At the LAK with a full core hole on r2SCAN geometries level, an O atom (neighbours Zn at 2.00 Å (which has 4 O), In at 2.09 Å (4 O), Zn at 2.11 Å (4 O), In at 2.30 Å (6 O); 2.69 Å from the defect) at an O vacancy (charge +2; the missing O was bonded to 2 In and 2 Zn; nearest metals Zn at 2.1 Å, In at 2.2 Å, In at 2.3 Å, Zn at 2.4 Å and Zn at 3.2 Å) in amorphous In-Ga-Zn oxide (In:Ga:Zn = 5:1:6) (1 eV broadening, energy scale calibrated to ZnO's measured peak) (remark: such values missed their lab check; a learned potential made the glass) shows an onset of the O K-edge absorption (where the cross-section reaches 0.25 Mb) of 531.41 eV, a centroid of the O K-edge absorption (over 528 to 548 eV) of 538.16 eV and a peak energy of the O K-edge absorption (the only peak) of 533.9 eV.
At the LAK with a full core hole on r2SCAN geometries level, an O atom (neighbours Ga at 1.85 Å (which has 4 O), In at 2.08 Å (6 O), In at 2.14 Å (5 O), In at 2.59 Å (5 O)) in a-InGaZnO (In:Ga:Zn = 3:1:1) (melt-quench model no. 8, without defects, 1 eV smearing, energy calibration from the experimental ZnO peak position) (remark: such values missed their lab check; a learned potential made the glass) shows an onset of the O K-edge absorption (where the cross-section reaches 0.25 Mb) of 532.36 eV, a centroid of the O K-edge absorption (over 528 to 548 eV) of 538.36 eV, a peak energy of the O K-edge absorption (1st of 2 peaks) of 534.1 eV and a peak energy of the O K-edge absorption (2nd of 2 peaks) of 537.3 eV.
At the r2SCAN with half a core hole level, an O atom (neighbours Zn at 1.97 Å (which has 4 O), Zn at 1.98 Å (4 O), In at 2.06 Å (4 O), In at 2.35 Å (6 O)) in amorphous In-Zn-O with In:Zn = 2:1 (melt-quench model no. 5, without defects, 1 eV smearing, energy calibration from the experimental ZnO peak position) (remark: such values missed their lab check; a learned potential made the glass) shows an onset of the O K-edge absorption (where the cross-section reaches 0.25 Mb) of 531.11 eV, a centroid of the O K-edge absorption (over 528 to 548 eV) of 538.77 eV, a peak energy of the O K-edge absorption (1st of 3 peaks) of 535.7 eV, a peak energy of the O K-edge absorption (2nd of 3 peaks) of 539.0 eV and a peak energy of the O K-edge absorption (3rd of 3 peaks) of 541.6 eV.
According to r2SCAN with a full core hole, an O atom (neighbours Ga at 1.88 Å (which has 4 O), Ga at 1.90 Å (4 O), Ga at 1.94 Å (4 O); 2.56 Å from the defect) at an O vacancy (charge 0; the missing O was bonded to 3 Ga; nearest metals Ga at 1.4 Å, Ga at 1.8 Å, Ga at 2.2 Å, Ga at 2.8 Å and Ga at 3.0 Å) in amorphous Ga2O3 (a-Ga2O3) (broadened by 1 eV, energy scale aligned to the experimental peak of ZnO) (remark: such values missed their lab check; a learned potential made the glass) has an onset of the O K-edge absorption (where the cross-section reaches 0.25 Mb) of 532.83 eV, a centroid of the O K-edge absorption (over 528 to 548 eV) of 538.80 eV, a peak energy of the O K-edge absorption (1st of 4 peaks) of 534.5 eV, a peak energy of the O K-edge absorption (2nd of 4 peaks) of 537.8 eV, a peak energy of the O K-edge absorption (3rd of 4 peaks) of 539.1 eV and a peak energy of the O K-edge absorption (4th of 4 peaks) of 542.5 eV.
At the r2SCAN with a full core hole level, an O atom (neighbours Zn at 1.93 Å (which has 3 O), Zn at 1.99 Å (4 O), Zn at 2.03 Å (4 O), Zn at 2.04 Å (4 O)) in amorphous In-Ga-Zn oxide (In:Ga:Zn = 2:1:3) (defect-free, quenched sample 7, 1 eV broadening, energy scale calibrated to ZnO's measured peak) (remark: such values missed their lab check; a learned potential made the glass) shows an onset of the O K-edge absorption (where the cross-section reaches 0.25 Mb) of 532.20 eV, a centroid of the O K-edge absorption (over 528 to 548 eV) of 538.23 eV, a peak energy of the O K-edge absorption (1st of 3 peaks) of 535.0 eV, a peak energy of the O K-edge absorption (2nd of 3 peaks) of 537.4 eV and a peak energy of the O K-edge absorption (3rd of 3 peaks) of 541.7 eV.
At the LAK with a full core hole on r2SCAN geometries level, an O atom (neighbours Zn at 1.89 Å (which has 4 O), In at 2.03 Å (5 O), In at 2.17 Å (6 O)) in a-InGaZnO (In:Ga:Zn = 2:2:1) (melt-quench model no. 6, without defects, 1 eV smearing, energy calibration from the experimental ZnO peak position) (remark: such values missed their lab check; a learned potential made the glass) shows an onset of the O K-edge absorption (where the cross-section reaches 0.25 Mb) of 531.01 eV, a centroid of the O K-edge absorption (over 528 to 548 eV) of 538.28 eV, a peak energy of the O K-edge absorption (1st of 3 peaks) of 533.2 eV, a peak energy of the O K-edge absorption (2nd of 3 peaks) of 536.4 eV and a peak energy of the O K-edge absorption (3rd of 3 peaks) of 542.7 eV.
At the LAK with a full core hole on r2SCAN geometries level, the mean spectrum of 8 random O atoms in amorphous In-Zn-O with In:Zn = 5:1 (melt-quench model no. 1, without defects, 1 eV smearing, energy calibration from the experimental ZnO peak position) (remark: such values missed their lab check; a learned potential made the glass) shows an onset of the O K-edge absorption (where the cross-section reaches 0.25 Mb) of 531.37 eV, a centroid of the O K-edge absorption (over 528 to 548 eV) of 538.21 eV, a peak energy of the O K-edge absorption (1st of 2 peaks) of 533.1 eV and a peak energy of the O K-edge absorption (2nd of 2 peaks) of 537.2 eV.
At the r2SCAN with half a core hole level, a random O atom in amorphous In-Ga-O with In:Ga = 1:2 (free of defects) (remark: such values missed their lab check; a learned potential made the glass) shows an onset of the O K-edge absorption (where the cross-section reaches 0.25 Mb, with 1 eV broadening, calibrated to ZnO's measured peak, mean over the 8 sites where it's bonded to 2 In and 2 Ga) of 532.19 eV, an onset of the O K-edge absorption (where the cross-section reaches 0.25 Mb, with 1 eV broadening, calibrated to ZnO's measured peak, mean over the 4 sites where it's bonded to 3 In and 1 Ga) of 531.93 eV, an onset of the O K-edge absorption (where the cross-section reaches 0.25 Mb, with 1 eV broadening, calibrated to ZnO's measured peak, mean over the 21 sites where it's bonded to 1 In and 2 Ga) of 532.47 eV, a centroid of the O K-edge absorption (over 528 to 548 eV, with 1 eV broadening, calibrated to ZnO's measured peak, mean over 64 sites) of 539.03 eV, a centroid of the O K-edge absorption (over 528 to 548 eV, with 1 eV broadening, calibrated to ZnO's measured peak, lowest of 64 sites) of 538.25 eV and a centroid of the O K-edge absorption (over 528 to 548 eV, with 1 eV broadening, calibrated to ZnO's measured peak, highest of 64 sites) of 540.00 eV.
According to LAK with a full core hole on r2SCAN geometries, an O atom (neighbours Ga at 1.85 Å (which has 4 O), Zn at 2.11 Å (5 O), In at 2.13 Å (6 O), In at 2.24 Å (6 O)) in a-InGaZnO (In:Ga:Zn = 2:3:1) (melt-quench model no. 3, without defects, 1 eV smearing, energy calibration from the experimental ZnO peak position) (remark: such values missed their lab check; a learned potential made the glass) has an onset of the O K-edge absorption (where the cross-section reaches 0.25 Mb) of 532.45 eV, a centroid of the O K-edge absorption (over 528 to 548 eV) of 538.66 eV, a peak energy of the O K-edge absorption (1st of 2 peaks) of 534.6 eV and a peak energy of the O K-edge absorption (2nd of 2 peaks) of 539.1 eV.
At the LAK with a full core hole on r2SCAN geometries level, an O atom (neighbours Ga at 2.02 Å (which has 5 O), In at 2.19 Å (5 O), In at 2.30 Å (6 O), In at 2.37 Å (6 O)) in amorphous In-Ga oxide (In:Ga = 3:1) (defect-free, quenched sample 6, 1 eV broadening, energy scale calibrated to ZnO's measured peak) (remark: such values missed their lab check; a learned potential made the glass) shows an onset of the O K-edge absorption (where the cross-section reaches 0.25 Mb) of 531.45 eV, a centroid of the O K-edge absorption (over 528 to 548 eV) of 538.33 eV, a peak energy of the O K-edge absorption (1st of 4 peaks) of 533.0 eV, a peak energy of the O K-edge absorption (2nd of 4 peaks) of 536.9 eV, a peak energy of the O K-edge absorption (3rd of 4 peaks) of 541.8 eV and a peak energy of the O K-edge absorption (4th of 4 peaks) of 545.5 eV.
According to LAK with a full core hole on r2SCAN geometries, an O atom (of a hydroxyl; neighbours Zn at 2.06 Å (which has 4 O), In at 2.16 Å (5 O), In at 2.30 Å (6 O); H at 1.019 Å; 1.02 Å from the defect) at interstitial H (charge +1; as a hydroxyl; nearest metals Zn at 2.3 Å, Zn at 2.4 Å, In at 2.6 Å, In at 2.8 Å and In at 2.9 Å) in amorphous In-Zn-O with In:Zn = 1:3 (broadened by 1 eV, energy scale aligned to the experimental peak of ZnO) (remark: such values missed their lab check; a learned potential made the glass) has an onset of the O K-edge absorption (where the cross-section reaches 0.25 Mb) of 533.24 eV, a centroid of the O K-edge absorption (over 528 to 548 eV) of 539.35 eV, a peak energy of the O K-edge absorption (1st of 2 peaks) of 536.5 eV and a peak energy of the O K-edge absorption (2nd of 2 peaks) of 539.5 eV.
According to LAK with a full core hole on r2SCAN geometries, an O atom (neighbours Ga at 1.85 Å (which has 4 O), Zn at 1.90 Å (4 O), Zn at 2.07 Å (5 O)) in amorphous phase of InGaZnO4 (3 K/ps quench) (melt-quench model no. 5, without defects, 1 eV smearing, energy calibration from the experimental ZnO peak position) (remark: such values missed their lab check; a learned potential made the glass) has an onset of the O K-edge absorption (where the cross-section reaches 0.25 Mb) of 532.02 eV, a centroid of the O K-edge absorption (over 528 to 548 eV) of 538.46 eV, a peak energy of the O K-edge absorption (1st of 3 peaks) of 534.7 eV, a peak energy of the O K-edge absorption (2nd of 3 peaks) of 540.2 eV and a peak energy of the O K-edge absorption (3rd of 3 peaks) of 545.7 eV.
At the LAK with a full core hole on r2SCAN geometries level, an O atom (neighbours Zn at 1.95 Å (which has 4 O), Zn at 2.07 Å (4 O), In at 2.18 Å (5 O), In at 2.22 Å (5 O)) in a-InGaZnO (In:Ga:Zn = 3:1:2) (melt-quench model no. 6, without defects, 1 eV smearing, energy calibration from the experimental ZnO peak position) (remark: such values missed their lab check; a learned potential made the glass) shows an onset of the O K-edge absorption (where the cross-section reaches 0.25 Mb) of 531.47 eV, a centroid of the O K-edge absorption (over 528 to 548 eV) of 538.29 eV, a peak energy of the O K-edge absorption (1st of 3 peaks) of 535.3 eV, a peak energy of the O K-edge absorption (2nd of 3 peaks) of 538.1 eV and a peak energy of the O K-edge absorption (3rd of 3 peaks) of 545.9 eV.
According to LAK with a full core hole on r2SCAN geometries, an O atom (neighbours In at 2.05 Å (which has 4 O), Zn at 2.08 Å (5 O), In at 2.20 Å (6 O), In at 2.26 Å (6 O); 1.77 Å from the defect) at an O vacancy (charge +2; the missing O was bonded to 4 In; nearest metals In at 2.0 Å, In at 2.2 Å, In at 2.3 Å, In at 2.3 Å and Ga at 3.4 Å) in a-InGaZnO (In:Ga:Zn = 10:1:1) (broadened by 1 eV, energy scale aligned to the experimental peak of ZnO) (remark: such values missed their lab check; a learned potential made the glass) has an onset of the O K-edge absorption (where the cross-section reaches 0.25 Mb) of 531.27 eV, a centroid of the O K-edge absorption (over 528 to 548 eV) of 538.24 eV, a peak energy of the O K-edge absorption (1st of 3 peaks) of 533.8 eV, a peak energy of the O K-edge absorption (2nd of 3 peaks) of 537.6 eV and a peak energy of the O K-edge absorption (3rd of 3 peaks) of 547.3 eV.
At the r2SCAN with half a core hole level, an O atom (neighbours Zn at 1.97 Å (which has 4 O), Zn at 1.98 Å (5 O), In at 2.10 Å (6 O), In at 2.27 Å (5 O)) in a-InGaZnO (In:Ga:Zn = 1:1:4) (melt-quench model no. 6, without defects, 1 eV smearing, energy calibration from the experimental ZnO peak position) (remark: such values missed their lab check; a learned potential made the glass) shows an onset of the O K-edge absorption (where the cross-section reaches 0.25 Mb) of 531.35 eV, a centroid of the O K-edge absorption (over 528 to 548 eV) of 538.81 eV, a peak energy of the O K-edge absorption (1st of 3 peaks) of 532.9 eV, a peak energy of the O K-edge absorption (2nd of 3 peaks) of 537.5 eV and a peak energy of the O K-edge absorption (3rd of 3 peaks) of 539.1 eV.
At the LAK with a full core hole on r2SCAN geometries level, an O atom (neighbours Ga at 1.83 Å (which has 4 O), Ga at 1.88 Å (4 O), Zn at 1.97 Å (5 O)) in amorphous Ga-Zn-O with Ga:Zn = 1:1 (melt-quench model no. 7, without defects, 1 eV smearing, energy calibration from the experimental ZnO peak position) (remark: such values missed their lab check; a learned potential made the glass) shows an onset of the O K-edge absorption (where the cross-section reaches 0.25 Mb) of 532.54 eV, a centroid of the O K-edge absorption (over 528 to 548 eV) of 538.74 eV, a peak energy of the O K-edge absorption (1st of 3 peaks) of 534.7 eV, a peak energy of the O K-edge absorption (2nd of 3 peaks) of 538.1 eV and a peak energy of the O K-edge absorption (3rd of 3 peaks) of 546.2 eV.
According to r2SCAN with a full core hole, an O atom (neighbours In at 2.06 Å (which has 6 O), In at 2.06 Å (5 O), In at 2.20 Å (6 O)) in a-InGaZnO (In:Ga:Zn = 4:1:1) (melt-quench model no. 5, without defects, 1 eV smearing, energy calibration from the experimental ZnO peak position) (remark: such values missed their lab check; a learned potential made the glass) has an onset of the O K-edge absorption (where the cross-section reaches 0.25 Mb) of 531.38 eV, a centroid of the O K-edge absorption (over 528 to 548 eV) of 538.11 eV, a peak energy of the O K-edge absorption (1st of 2 peaks) of 533.0 eV and a peak energy of the O K-edge absorption (2nd of 2 peaks) of 537.5 eV.
According to r2SCAN with half a core hole, an O atom (neighbours Ga at 1.83 Å (which has 4 O), Ga at 1.87 Å (4 O), Ga at 1.89 Å (4 O)) in amorphous In-Ga-O with In:Ga = 1:5 (melt-quench model no. 4, without defects, 1 eV smearing, energy calibration from the experimental ZnO peak position) (remark: such values missed their lab check; a learned potential made the glass) has an onset of the O K-edge absorption (where the cross-section reaches 0.25 Mb) of 533.43 eV, a centroid of the O K-edge absorption (over 528 to 548 eV) of 539.50 eV, a peak energy of the O K-edge absorption (1st of 3 peaks) of 535.9 eV, a peak energy of the O K-edge absorption (2nd of 3 peaks) of 539.9 eV and a peak energy of the O K-edge absorption (3rd of 3 peaks) of 545.7 eV.
According to LAK with a full core hole on r2SCAN geometries, an O atom (neighbours Ga at 1.86 Å (which has 4 O), Ga at 1.92 Å (4 O), Ga at 1.95 Å (5 O)) in amorphous In-Ga-O with In:Ga = 2:1 (melt-quench model no. 1, without defects, 1 eV smearing, energy calibration from the experimental ZnO peak position) (remark: such values missed their lab check; a learned potential made the glass) has an onset of the O K-edge absorption (where the cross-section reaches 0.25 Mb) of 532.91 eV, a centroid of the O K-edge absorption (over 528 to 548 eV) of 538.60 eV and a peak energy of the O K-edge absorption (the only peak) of 535.3 eV.
According to LAK with a full core hole on r2SCAN geometries, an O atom (of a hydroxyl; neighbours Ga at 2.03 Å (which has 5 O), Ga at 2.10 Å (5 O), In at 2.31 Å (6 O); H at 0.971 Å; 0.97 Å from the defect) at interstitial H (charge +1; as a hydroxyl; nearest metals Ga at 2.5 Å, In at 2.6 Å, Ga at 2.6 Å, Ga at 2.7 Å and In at 2.8 Å) in amorphous In-Ga-O with In:Ga = 1:1 (broadened by 1 eV, energy scale aligned to the experimental peak of ZnO) (remark: such values missed their lab check; a learned potential made the glass; includes a lasting rearrangement of the glass) has an onset of the O K-edge absorption (where the cross-section reaches 0.25 Mb) of 533.64 eV, a centroid of the O K-edge absorption (over 528 to 548 eV) of 539.72 eV, a peak energy of the O K-edge absorption (1st of 3 peaks) of 536.1 eV, a peak energy of the O K-edge absorption (2nd of 3 peaks) of 538.9 eV and a peak energy of the O K-edge absorption (3rd of 3 peaks) of 542.8 eV.
According to LAK with a full core hole on r2SCAN geometries, an O atom (neighbours Ga at 1.84 Å (which has 5 O), Ga at 1.88 Å (4 O), Zn at 1.96 Å (4 O)) in amorphous Ga-Zn-O with Ga:Zn = 2:1 (melt-quench model no. 7, without defects, 1 eV smearing, energy calibration from the experimental ZnO peak position) (remark: such values missed their lab check; a learned potential made the glass) has an onset of the O K-edge absorption (where the cross-section reaches 0.25 Mb) of 532.65 eV, a centroid of the O K-edge absorption (over 528 to 548 eV) of 538.77 eV, a peak energy of the O K-edge absorption (1st of 3 peaks) of 534.6 eV, a peak energy of the O K-edge absorption (2nd of 3 peaks) of 538.1 eV and a peak energy of the O K-edge absorption (3rd of 3 peaks) of 546.3 eV.
According to r2SCAN with half a core hole, an O atom (neighbours Ga at 1.85 Å (which has 4 O), Ga at 1.88 Å (3 O), Zn at 2.18 Å (5 O); 2.71 Å from the defect) at an O vacancy (charge 0; the missing O was bonded to 3 Ga; nearest metals Ga at 1.5 Å, Ga at 1.9 Å, Ga at 2.5 Å, Ga at 3.1 Å and Ga at 3.5 Å) in amorphous Ga-Zn-O with Ga:Zn = 5:1 (broadened by 1 eV, energy scale aligned to the experimental peak of ZnO) (remark: such values missed their lab check; a learned potential made the glass) has an onset of the O K-edge absorption (where the cross-section reaches 0.25 Mb) of 532.26 eV, a centroid of the O K-edge absorption (over 528 to 548 eV) of 538.64 eV, a peak energy of the O K-edge absorption (1st of 2 peaks) of 535.4 eV and a peak energy of the O K-edge absorption (2nd of 2 peaks) of 537.4 eV.
At the r2SCAN with half a core hole level, an O atom (neighbours Ga at 1.85 Å (which has 4 O), Zn at 1.93 Å (4 O), Zn at 1.94 Å (4 O)) in amorphous Ga-Zn oxide (Ga:Zn = 1:2) (defect-free, quenched sample 7, 1 eV broadening, energy scale calibrated to ZnO's measured peak) (remark: such values missed their lab check; a learned potential made the glass) shows an onset of the O K-edge absorption (where the cross-section reaches 0.25 Mb) of 532.20 eV, a centroid of the O K-edge absorption (over 528 to 548 eV) of 538.82 eV, a peak energy of the O K-edge absorption (1st of 2 peaks) of 536.7 eV and a peak energy of the O K-edge absorption (2nd of 2 peaks) of 542.0 eV.
According to r2SCAN with half a core hole, an O atom (neighbours In at 2.08 Å (which has 5 O), In at 2.12 Å (3 O), In at 2.15 Å (6 O); 2.79 Å from the defect) at an O vacancy (charge 0; the missing O was bonded to 3 In; nearest metals In at 1.8 Å, In at 2.0 Å, In at 2.6 Å, In at 3.5 Å and In at 3.8 Å) in amorphous In2O3 (a-In2O3) (broadened by 1 eV, energy scale aligned to the experimental peak of ZnO) (remark: such values missed their lab check; a learned potential made the glass; the structure isn't a minimum in HSE06) has an onset of the O K-edge absorption (where the cross-section reaches 0.25 Mb) of 530.61 eV, a centroid of the O K-edge absorption (over 528 to 548 eV) of 538.01 eV, a peak energy of the O K-edge absorption (1st of 2 peaks) of 533.8 eV and a peak energy of the O K-edge absorption (2nd of 2 peaks) of 538.0 eV.
At the LAK with a full core hole on r2SCAN geometries level, the mean spectrum of 8 random O atoms in amorphous Ga-Zn-O with Ga:Zn = 1:5 (melt-quench model no. 2, without defects, 1 eV smearing, energy calibration from the experimental ZnO peak position) (remark: such values missed their lab check; a learned potential made the glass) shows an onset of the O K-edge absorption (where the cross-section reaches 0.25 Mb) of 531.97 eV, a centroid of the O K-edge absorption (over 528 to 548 eV) of 538.58 eV, a peak energy of the O K-edge absorption (1st of 2 peaks) of 535.0 eV and a peak energy of the O K-edge absorption (2nd of 2 peaks) of 537.1 eV.
According to r2SCAN with a full core hole, a random O atom in a-InGaZnO (In:Ga:Zn = 4:2:3) (free of defects) (remark: such values missed their lab check; a learned potential made the glass) has an onset of the O K-edge absorption (where the cross-section reaches 0.25 Mb, with 1 eV broadening, calibrated to ZnO's measured peak, mean over 48 sites) of 531.90 eV, an onset of the O K-edge absorption (where the cross-section reaches 0.25 Mb, with 1 eV broadening, calibrated to ZnO's measured peak, lowest of 48 sites) of 531.11 eV, an onset of the O K-edge absorption (where the cross-section reaches 0.25 Mb, with 1 eV broadening, calibrated to ZnO's measured peak, highest of 48 sites) of 532.92 eV, a scatter (1σ) of the onset of the O K-edge absorption (over 48 sites) of 0.48 eV and an onset of the O K-edge absorption (where the cross-section reaches 0.25 Mb, with 1 eV broadening, calibrated to ZnO's measured peak, mean over the 4 sites where it's bonded to 2 In and 1 Ga) of 531.79 eV.
According to r2SCAN with half a core hole, an O atom (of a hydroxyl; neighbours Zn at 2.06 Å (which has 4 O), Zn at 2.07 Å (4 O), Zn at 2.09 Å (4 O); H at 0.970 Å; 0.97 Å from the defect) at interstitial H (charge +1; as a hydroxyl; nearest metals Zn at 2.4 Å, Zn at 2.5 Å, Zn at 2.5 Å, Zn at 2.6 Å and Zn at 2.7 Å) in amorphous In-Zn-O with In:Zn = 1:5 (broadened by 1 eV, energy scale aligned to the experimental peak of ZnO) (remark: such values missed their lab check; a learned potential made the glass; includes a lasting rearrangement of the glass) has an onset of the O K-edge absorption (where the cross-section reaches 0.25 Mb) of 533.71 eV, a centroid of the O K-edge absorption (over 528 to 548 eV) of 539.89 eV, a peak energy of the O K-edge absorption (1st of 2 peaks) of 538.5 eV and a peak energy of the O K-edge absorption (2nd of 2 peaks) of 542.7 eV.